Q: What does r2SCAN give for monoclinic Al2Sc3Zn4 (010) in C2/m, #12 (4.3 Å film) (remark: doubtful: the cells may differ in a second way, such as a distortion that only some of them made, so their differences needn't come from the stated change)?
A: The surface energy is 1.43 J/m^2.

Task: estimate the PET-OMat-S (machine-learned potential) result for trigonal InNi2PdSb (11-20) in P3m1, #156 (6.3 Å film).
Answer: surface energy 0.96 J/m^2

Task: estimate the SG4 result for the (110) surface of Sc5Pt4Ga in P4/mmm (9.3 Å film) (remark: doubtful: it includes the strain energy of another functional's geometry).
Answer: surface energy 1.36 J/m^2

Q: What does HSE03 give for orthorhombic gallium orthovanadate (110) in Cmcm, #63 (13.8 Å film) (remark: doubtful: it includes the strain energy of another functional's geometry)?
A: The surface energy is 2.12 J/m^2.

Q: What does PBEsol give for tetragonal Co8Ga (001) in I4/mmm, #139 (3.5 Å film)?
A: The surface energy is 2.66 J/m^2.

Task: estimate the MACE-MPA-0 (machine-learned potential) result for tetragonal Ir3Ni (100) in I4/mmm, #139 (5.6 Å film).
Answer: surface energy 2.60 J/m^2

Q: What does PBEsol give for the (10-10) surface of ScOsGe in P-62m (18.0 Å film)?
A: The surface energy is 2.32 J/m^2.

Q: What does LDA give for the (100) surface of ZrTiGeSi3 in C2 (6.5 Å film) (remark: doubtful: it includes the strain energy of another functional's geometry)?
A: The surface energy is 1.85 J/m^2.

Task: estimate the r2SCAN result for the (11-20) surface of CoNi5 in P-6m2 (3.7 Å film).
Answer: surface energy 2.46 J/m^2

Task: estimate the r2SCAN result for orthorhombic AlGa2Mg3 (010) in Ibam, #72 (14.2 Å film).
Answer: surface energy 0.72 J/m^2

Task: estimate the HSE06 result for the (11-20) surface of InAl3As3Sb in R3m (8.4 Å film).
Answer: surface energy 0.61 J/m^2

Task: estimate the PBEsol result for rhombohedral AsCuSSi (11-20) in R3m, #160 (9.4 Å film).
Answer: surface energy 0.63 J/m^2